DFT results

HSEsol gives a (110) slab of ordered Hf0.8Zr0.2C (space group I4/m) (10.3 Å film) a mean density of states in a window of roughly ±0.2 eV centred on E_F of 0.082 states/eV per atom.